Simulation summary

Q: What does PET-OMat-S (machine-learned potential) give for BaSr3Pd intermetallic (Pm-3m, no. 221)?
A: The E_f is -0.28 eV per atom.

Q: What does hybrid DFT (HSE06) give for TiNi2 (Fd-3m)?
A: The E_f is -0.22 eV per atom.